Relaxed structures from a DFT study of Ti on Ga's site at the As core of the 30° Shockley partial in GaAs (F-43m)

They can include metastable forms and reference structures, such as a clean host or a free molecule. Learned potentials proposed many of the starting structures, and made any amorphous part.

The defect in the dipole's cell (As288Ga287Ti, net moment 1 μB), relaxed in r2SCAN:
576
Lattice="21.4436 -19.6645 0.9696 20.3312 19.6645 -0.8532 0 0 16.0337" pbc="T T T"
As 12.496 9.408 -0.355
Ga 28.723 10.224 -0.289
As 17.198 6.134 -0.18
As 24.153 6.121 -0.152
Ga 26.458 6.935 -0.207
As 19.491 9.395 -0.163
As 26.427 9.387 -0.212
Ga 14.831 10.216 -0.231
Ga 21.807 10.207 -0.159
As 14.856 12.676 -0.205
Ga 24.116 13.479 -0.155
As 21.915 2.85 -0.07
Ga 17.265 3.683 -0.114
Ga 24.219 3.669 -0.097
Ga 19.519 6.942 -0.15
As 21.806 12.661 -0.125
Ga 17.187 13.487 -0.133
As 24.137 15.933 -0.082
Ga 22.026 0.398 0.048
As 17.25 15.943 -0.049
Ga 19.581 16.775 -0.023
As 12.967 -0.456 0.145
Ga 15.213 0.415 0.057
Ga 26.861 -2.859 0.239
Ga 12.987 -2.917 0.288
As 29.294 -6.941 0.407
As 31.642 -3.587 0.396
Ga 10.729 -6.304 0.47
Ga 31.623 -6.068 0.498
As 10.757 -3.894 0.478
As 8.392 -7.006 0.592
Ga 6.098 -2.887 0.714
As 6.124 -0.407 0.83
Ga 33.999 -2.807 0.86
Ga 3.856 0.416 0.948
As 41.223 -0.426 1.093
Ga 38.933 0.411 1.156
As 4.156 2.842 1.163
As 34.161 -0.365 1.277
Ti 6.584 3.591 1.304
As 6.662 6.125 1.413
Ga 34.487 3.747 1.503
As 34.526 6.189 1.533
Ga 8.991 6.945 1.576
Ga 11.336 10.262 1.624
As 11.435 2.814 1.696
As 32.189 2.995 1.673
As 13.693 6.133 1.728
Ga 29.909 6.995 1.67
As 29.892 9.435 1.691
As 9.572 -0.609 1.757
Ga 13.751 3.677 1.804
Ga 27.68 3.677 1.849
As 27.623 6.133 1.789
Ga 16.021 6.947 1.809
As 16.003 9.403 1.787
As 22.963 9.389 1.841
Ga 18.328 10.213 1.839
Ga 25.272 10.201 1.801
As 25.264 12.653 1.831
As 18.436 2.857 1.914
As 25.383 2.854 1.911
Ga 20.748 3.671 1.922
As 20.682 6.123 1.863
Ga 22.995 6.936 1.853
As 18.34 12.668 1.874
Ga 20.659 13.484 1.891
As 23.219 -0.421 2.05
As 30.041 -0.409 1.954
Ga 25.52 0.402 2.01
As 20.706 15.939 1.974
Ga 23.022 16.764 1.956
As 16.278 -0.414 2.117
Ga 11.762 0.399 2.077
Ga 18.576 0.409 2.072
As 18.727 -16.79 2.205
Ga 21.038 -15.959 2.168
As 21.106 -13.504 2.249
As 21.043 -3.686 2.192
Ga 16.409 -2.867 2.218
Ga 23.356 -2.872 2.194
Ga 16.498 -12.669 2.31
Ga 23.427 -12.687 2.26
As 16.502 -10.219 2.334
As 23.45 -10.229 2.291
Ga 18.811 -9.406 2.29
Ga 25.775 -9.417 2.34
As 18.789 -6.953 2.274
As 25.768 -6.959 2.31
Ga 21.101 -6.139 2.259
As 14.117 -3.704 2.307
As 28.052 -3.679 2.287
Ga 30.373 -2.821 2.322
Ga 14.156 -6.158 2.351
Ga 28.093 -6.135 2.382
Ga 9.552 -3.001 2.405
Ga 32.168 0.654 2.375
As 30.46 -10.248 2.496
Ga 11.877 -9.441 2.465
As 11.862 -6.998 2.494
As 32.796 -6.929 2.539
Ga 7.233 -6.199 2.61
As 7.249 -3.753 2.66
Ga 7.484 0.453 2.717
Ga 35.138 -6.146 2.758
As 35.191 -3.69 2.842
Ga 37.546 -2.889 2.935
As 2.827 -0.439 2.977
Ga 0.548 0.418 3.031
As 37.789 -0.436 3.143
Ga 35.506 0.367 3.241
As 7.885 2.862 3.332
As 35.615 2.856 3.457
As 10.182 6.078 3.61
Ga 33.379 6.989 3.558
Ga 10.243 3.59 3.665
Ga 31.083 3.847 3.688
As 31.05 6.261 3.677
Ga 12.505 6.939 3.709
As 12.501 9.412 3.656
Ga 28.737 10.225 3.715
As 28.841 2.86 3.841
As 17.194 6.127 3.83
Ga 26.466 6.947 3.798
As 19.493 9.395 3.845
As 26.433 9.399 3.795
Ga 14.832 10.225 3.78
Ga 21.81 10.211 3.85
As 14.849 12.686 3.807
As 14.933 2.857 3.854
As 21.919 2.853 3.936
Ga 17.259 3.673 3.899
Ga 24.221 3.67 3.909
As 24.161 6.124 3.854
Ga 19.516 6.94 3.86
As 21.819 12.668 3.882
Ga 17.181 13.49 3.881
Ga 24.134 13.487 3.854
As 24.186 15.947 3.926
Ga 22.062 0.402 4.044
Ga 28.913 0.379 3.98
As 17.234 15.945 3.972
Ga 19.561 16.775 3.991
As 19.767 -0.418 4.066
As 26.627 -0.423 4.058
Ga 15.058 0.412 4.09
As 22.178 -16.784 4.17
Ga 17.575 -15.963 4.227
Ga 24.506 -15.952 4.171
As 17.578 -3.69 4.219
As 24.531 -3.693 4.222
Ga 19.879 -2.869 4.187
As 12.733 -0.434 4.198
As 17.639 -13.505 4.296
As 24.592 -13.495 4.265
Ga 19.949 -12.684 4.261
Ga 26.925 -12.665 4.341
As 19.965 -10.227 4.291
Ga 15.349 -9.412 4.35
Ga 22.282 -9.411 4.291
As 15.328 -6.963 4.34
As 22.265 -6.957 4.273
Ga 17.631 -6.142 4.28
Ga 24.586 -6.146 4.298
Ga 12.94 -2.883 4.299
Ga 26.849 -2.867 4.255
As 13.05 -10.24 4.436
As 26.95 -10.209 4.365
As 29.3 -6.929 4.414
As 31.66 -3.581 4.401
Ga 29.288 -9.401 4.469
Ga 10.671 -6.14 4.484
Ga 31.631 -6.063 4.504
As 10.636 -3.659 4.495
As 8.384 -6.991 4.599
Ga 6.173 -2.89 4.709
As 6.42 -0.419 4.795
Ga 34.04 -2.844 4.853
Ga 4.091 0.422 4.929
Ga 32.255 0.65 4.859
As 41.15 -0.424 5.123
Ga 38.863 0.415 5.199
As 4.256 2.88 5.189
As 34.379 -0.43 5.272
Ga 6.608 3.693 5.29
As 6.651 6.154 5.38
Ga 34.509 3.753 5.482
As 34.534 6.193 5.542
As 32.227 2.975 5.636
Ga 8.994 6.935 5.568
Ga 11.331 10.26 5.63
As 13.688 6.12 5.744
Ga 29.903 7.005 5.707
As 29.89 9.442 5.711
As 11.425 2.79 5.754
Ga 13.752 3.659 5.835
Ga 27.67 3.682 5.827
As 27.617 6.138 5.797
Ga 16.018 6.941 5.819
As 16.002 9.399 5.794
As 22.962 9.387 5.849
Ga 18.329 10.21 5.846
Ga 25.271 10.196 5.811
As 25.259 12.646 5.846
As 30.243 -0.35 5.948
As 18.442 2.858 5.921
As 25.375 2.854 5.92
Ga 20.753 3.671 5.929
As 20.684 6.123 5.87
Ga 22.996 6.934 5.858
As 18.345 12.666 5.878
Ga 20.665 13.487 5.894
Ga 23.034 16.782 5.944
Ga 18.595 0.408 6.044
Ga 25.482 0.401 6.049
As 20.719 15.943 5.97
As 16.303 -0.42 6.063
As 23.192 -0.424 6.077
As 18.713 -16.786 6.217
Ga 21.028 -15.954 6.185
As 21.04 -3.687 6.207
Ga 16.411 -2.873 6.211
Ga 23.351 -2.873 6.207
As 21.102 -13.499 6.259
Ga 16.503 -12.666 6.316
Ga 23.424 -12.678 6.267
As 16.504 -10.217 6.346
As 23.451 -10.221 6.299
Ga 18.812 -9.405 6.301
As 18.787 -6.952 6.288
As 25.775 -6.943 6.321
Ga 14.161 -6.161 6.345
Ga 21.099 -6.14 6.271
As 14.119 -3.708 6.285
As 28.075 -3.657 6.292
Ga 30.401 -2.783 6.32
Ga 11.636 0.381 6.277
Ga 11.877 -9.444 6.438
Ga 25.774 -9.399 6.354
As 11.865 -7.002 6.433
Ga 28.105 -6.118 6.39
As 30.454 -10.254 6.498
As 32.791 -6.929 6.549
Ga 7.228 -6.209 6.627
Ga 9.525 -3.006 6.62
As 7.225 -3.767 6.705
Ga 35.131 -6.145 6.778
As 35.175 -3.687 6.878
As 2.872 -0.415 6.904
Ga 7.355 0.443 6.933
Ga 37.525 -2.877 6.956
Ga 0.581 0.422 6.984
As 9.52 -0.611 7.248
As 37.704 -0.417 7.198
Ga 35.409 0.445 7.332
As 7.766 2.857 7.304
As 35.597 2.902 7.478
Ga 10.155 3.611 7.649
As 10.16 6.088 7.617
Ga 33.371 6.994 7.564
Ga 31.083 3.729 7.673
As 31.069 6.181 7.675
Ga 12.494 6.938 7.716
As 12.497 9.41 7.662
Ga 28.723 10.224 7.726
As 28.812 2.885 7.838
As 17.201 6.134 7.839
Ga 26.459 6.935 7.81
As 26.428 9.386 7.805
Ga 14.832 10.218 7.786
As 14.857 12.678 7.812
Ga 28.999 0.44 7.912
As 14.962 2.854 7.868
As 21.915 2.85 7.948
Ga 17.272 3.684 7.908
Ga 24.219 3.669 7.92
As 24.153 6.121 7.865
Ga 19.521 6.943 7.868
As 19.492 9.395 7.854
Ga 21.808 10.207 7.858
As 21.807 12.662 7.892
Ga 17.188 13.489 7.884
Ga 24.116 13.477 7.862
As 24.138 15.932 7.935
As 26.699 -0.41 8.035
As 17.251 15.944 7.968
Ga 19.582 16.778 7.992
As 19.724 -0.416 8.085
Ga 15.219 0.413 8.075
Ga 22.026 0.398 8.065
As 22.193 -16.782 8.165
Ga 17.576 -15.958 8.243
Ga 24.523 -15.953 8.17
As 17.561 -3.685 8.23
As 24.541 -3.683 8.23
Ga 19.866 -2.867 8.197
As 12.974 -0.458 8.165
As 17.638 -13.5 8.308
As 24.589 -13.498 8.267
Ga 19.949 -12.681 8.273
Ga 26.921 -12.687 8.344
As 19.968 -10.225 8.301
Ga 22.284 -9.409 8.3
As 22.272 -6.954 8.281
Ga 17.619 -6.139 8.29
Ga 24.591 -6.136 8.308
Ga 12.989 -2.919 8.306
Ga 26.861 -2.857 8.257
As 13.028 -10.22 8.444
As 26.951 -10.224 8.366
Ga 15.337 -9.411 8.359
As 15.312 -6.959 8.351
As 29.295 -6.934 8.423
As 31.642 -3.584 8.413
Ga 29.285 -9.407 8.474
Ga 10.73 -6.305 8.483
Ga 31.623 -6.066 8.515
As 10.758 -3.895 8.489
As 8.392 -7.006 8.606
Ga 6.1 -2.9 8.728
Ga 33.998 -2.806 8.877
As 6.139 -0.425 8.857
Ga 3.901 0.445 8.973
As 41.223 -0.423 9.108
Ga 38.933 0.412 9.172
As 4.217 2.887 9.211
As 34.159 -0.364 9.292
Ga 6.577 3.692 9.284
As 6.636 6.148 9.395
Ga 34.484 3.748 9.518
As 34.525 6.19 9.55
Ga 8.981 6.932 9.583
Ga 11.329 10.255 9.639
As 11.431 2.811 9.714
As 32.186 2.995 9.689
As 13.692 6.132 9.746
Ga 29.908 6.996 9.686
As 29.891 9.436 9.708
As 9.582 -0.622 9.775
Ga 13.747 3.677 9.824
As 27.623 6.134 9.806
Ga 16.021 6.947 9.827
As 16.002 9.403 9.804
Ga 25.272 10.199 9.818
As 25.264 12.65 9.847
As 18.439 2.857 9.935
As 25.383 2.855 9.928
Ga 20.75 3.671 9.941
Ga 27.68 3.677 9.866
As 20.683 6.123 9.881
Ga 22.995 6.935 9.87
As 22.963 9.388 9.858
Ga 18.328 10.213 9.856
As 18.34 12.669 9.89
Ga 20.66 13.486 9.907
As 30.041 -0.409 9.971
Ga 25.52 0.402 10.028
As 20.708 15.941 9.988
Ga 23.024 16.772 9.968
As 16.28 -0.416 10.135
As 23.219 -0.421 10.068
Ga 11.765 0.396 10.095
Ga 18.578 0.408 10.09
As 18.727 -16.788 10.22
Ga 21.039 -15.957 10.184
As 21.043 -3.686 10.21
Ga 16.41 -2.868 10.236
Ga 23.356 -2.872 10.213
As 21.106 -13.502 10.265
Ga 16.497 -12.668 10.326
Ga 23.426 -12.684 10.277
As 23.449 -10.227 10.308
Ga 18.81 -9.405 10.307
As 18.789 -6.952 10.291
As 25.767 -6.955 10.328
Ga 21.101 -6.139 10.276
As 14.117 -3.705 10.325
As 28.052 -3.678 10.304
Ga 30.372 -2.821 10.339
As 16.502 -10.218 10.35
Ga 25.773 -9.411 10.357
Ga 14.156 -6.158 10.369
Ga 28.093 -6.134 10.4
Ga 9.556 -3.01 10.42
Ga 32.167 0.655 10.392
As 30.45 -10.256 10.508
Ga 11.876 -9.441 10.481
As 11.862 -6.999 10.509
As 32.793 -6.933 10.555
Ga 7.235 -6.204 10.625
As 7.251 -3.76 10.676
Ga 7.49 0.413 10.745
Ga 35.135 -6.149 10.775
As 35.189 -3.692 10.859
Ga 37.544 -2.89 10.95
As 2.829 -0.427 10.98
Ga 0.545 0.42 11.044
As 37.786 -0.437 11.157
Ga 35.504 0.367 11.256
As 7.795 2.824 11.26
As 35.611 2.856 11.472
Ga 10.167 3.588 11.637
As 10.163 6.072 11.62
Ga 33.378 6.99 11.575
Ga 31.082 3.847 11.705
As 31.05 6.262 11.694
Ga 12.493 6.931 11.723
As 12.494 9.406 11.671
Ga 28.737 10.224 11.733
As 17.192 6.125 11.847
Ga 26.466 6.947 11.816
As 26.433 9.398 11.812
Ga 14.827 10.22 11.796
As 14.846 12.683 11.824
As 14.928 2.854 11.871
As 28.841 2.86 11.858
Ga 17.255 3.672 11.917
Ga 24.222 3.67 11.927
As 24.161 6.124 11.871
Ga 19.514 6.938 11.877
As 19.491 9.392 11.861
Ga 21.808 10.208 11.866
As 21.816 12.664 11.898
Ga 17.178 13.487 11.897
Ga 24.13 13.481 11.868
As 24.179 15.938 11.938
Ga 28.912 0.379 11.997
As 21.92 2.853 11.954
As 17.231 15.943 11.988
Ga 19.558 16.772 12.005
As 19.768 -0.418 12.085
As 26.627 -0.423 12.076
Ga 15.057 0.41 12.108
Ga 22.062 0.402 12.063
As 22.177 -16.783 12.181
Ga 17.57 -15.963 12.239
Ga 24.506 -15.953 12.191
As 17.578 -3.69 12.237
As 24.531 -3.694 12.242
Ga 19.879 -2.87 12.205
As 12.732 -0.435 12.217
As 17.638 -13.504 12.312
As 24.583 -13.498 12.285
Ga 19.949 -12.682 12.278
As 19.965 -10.226 12.308
Ga 22.282 -9.411 12.308
As 22.266 -6.957 12.29
Ga 17.631 -6.142 12.297
Ga 24.587 -6.148 12.319
Ga 12.94 -2.884 12.317
Ga 26.849 -2.867 12.273
Ga 26.915 -12.684 12.359
As 26.95 -10.223 12.375
Ga 15.349 -9.412 12.367
As 15.327 -6.964 12.358
As 29.298 -6.933 12.43
As 31.659 -3.583 12.418
As 13.049 -10.239 12.453
Ga 29.285 -9.407 12.484
Ga 10.671 -6.144 12.5
Ga 31.629 -6.066 12.52
As 10.638 -3.665 12.512
As 8.383 -6.992 12.617
Ga 6.167 -2.913 12.726
As 6.406 -0.452 12.806
Ga 34.039 -2.845 12.87
Ga 4.084 0.414 12.941
Ga 32.255 0.649 12.875
As 41.144 -0.428 13.134
Ga 38.858 0.414 13.212
As 4.238 2.869 13.206
Ga 6.59 3.672 13.248
As 34.379 -0.431 13.289
As 6.645 6.133 13.39
Ga 34.509 3.752 13.499
As 34.534 6.193 13.558
Ga 8.985 6.928 13.584
Ga 11.328 10.256 13.647
As 11.383 2.788 13.744
As 32.227 2.975 13.653
Ga 29.903 7.005 13.725
As 29.89 9.442 13.729
Ga 13.723 3.652 13.841
Ga 27.671 3.682 13.844
As 13.678 6.114 13.758
As 27.618 6.138 13.814
Ga 16.011 6.936 13.835
As 15.998 9.394 13.81
Ga 25.27 10.196 13.828
As 18.441 2.857 13.937
As 25.376 2.854 13.937
Ga 20.752 3.67 13.946
As 20.684 6.122 13.887
Ga 22.996 6.934 13.875
As 22.962 9.386 13.866
Ga 18.325 10.206 13.862
As 25.257 12.645 13.863
As 18.341 12.662 13.894
Ga 20.66 13.481 13.91
As 30.243 -0.352 13.965
As 20.711 15.936 13.986
Ga 23.026 16.767 13.957
As 16.302 -0.421 14.081
As 23.193 -0.424 14.095
Ga 18.594 0.408 14.061
Ga 25.483 0.401 14.066
As 18.702 -16.787 14.228
Ga 21.012 -15.954 14.187
As 21.04 -3.688 14.225
Ga 16.41 -2.873 14.228
Ga 23.351 -2.874 14.225
As 21.1 -13.5 14.275
Ga 16.503 -12.667 14.333
Ga 23.423 -12.679 14.289
As 23.45 -10.223 14.317
Ga 18.812 -9.405 14.319
As 18.787 -6.953 14.306
As 25.777 -6.955 14.339
Ga 21.099 -6.14 14.289
As 14.118 -3.709 14.302
As 28.075 -3.661 14.309
Ga 30.401 -2.785 14.337
Ga 11.623 0.384 14.291
As 16.504 -10.217 14.364
Ga 25.779 -9.416 14.371
Ga 14.16 -6.161 14.362
Ga 28.105 -6.123 14.407
As 30.451 -10.26 14.514
Ga 11.876 -9.443 14.457
As 11.864 -7.001 14.453
As 32.789 -6.933 14.566
Ga 7.227 -6.212 14.647
Ga 9.525 -3.016 14.637
As 7.223 -3.771 14.727
Ga 35.129 -6.147 14.795
As 35.174 -3.688 14.895
As 2.854 -0.434 14.906
Ga 7.357 0.416 14.918
Ga 37.525 -2.878 14.973
Ga 0.569 0.415 14.995
As 37.704 -0.419 15.215
As 7.754 2.821 15.248
As 9.518 -0.625 15.264
Ga 35.409 0.444 15.349
As 35.598 2.901 15.495
As 10.153 6.089 15.634
Ga 33.371 6.994 15.582
Ga 10.144 3.611 15.663
Ga 31.085 3.728 15.69
As 31.07 6.181 15.692
Ga 12.489 6.935 15.732
Ga 29 0.439 15.929
As 14.952 2.854 15.874
As 28.813 2.884 15.856
As 19.724 -0.416 16.101
As 26.7 -0.411 16.051
As 22.161 -16.789 16.167
Ga 24.48 -15.964 16.174
As 17.561 -3.685 16.247
As 24.541 -3.686 16.246
Ga 19.866 -2.867 16.214
Ga 17.576 -15.959 16.26
As 17.638 -13.501 16.325
As 24.587 -13.508 16.286
Ga 19.949 -12.683 16.29
As 19.969 -10.227 16.318
Ga 22.285 -9.41 16.318
As 22.272 -6.955 16.298
Ga 17.619 -6.139 16.308
Ga 24.593 -6.141 16.323
Ga 26.931 -12.721 16.376
As 26.955 -10.249 16.388
Ga 15.337 -9.411 16.376
As 15.312 -6.959 16.368
As 13.028 -10.22 16.461
Ga 29.286 -9.416 16.494
